DFT results

With DD-PBE0 on HSE06 geometries, we obtain for Al on Zr's site next to N on O's site in monoclinic ZrO2 (P21/c) (charge +3, spin 1/2, on the O site with 3 Zr at a mean 2.09 Å, about C1 symmetry, nucleus: Zr with 7 O at 2.07 to 2.31 Å, 3.23 Å from the atom with the most spin) a ⁹¹Zr nuclear quadrupole coupling constant (NQCC) of -45.1 MHz and a Voronoi spin population of the atom of 0.012 electrons.